The Er_Si defect in beta-Si₃N₄ was studied in r2SCAN meta-GGA, where its Bader charge on Er for defect charge state q = 0 equals 2.01 e and its Bader charge on Er for defect charge state q = -1 equals 1.95 e.
Within r2SCAN meta-GGA, Er on Zn's site in Zn2SnO4 [P4122] (on the 4c site with 4 O neighbours at a mean 1.99 Å) is found to have a Bader charge on Er for defect charge state q = +1 of 2.18 e.
Within r2SCAN+rVV10, Er at the Sn position in alpha-stannous oxide is found to have a Bader charge on Er for defect charge state q = +1 of 2.07 e.
The Er_Ga defect in monoclinic GaAl₇N₈ [Cm, monoclinic] (an ordered alloy) was studied in r2SCAN meta-GGA, where its Bader charge on Er for defect charge state q = 0 equals 1.89 e.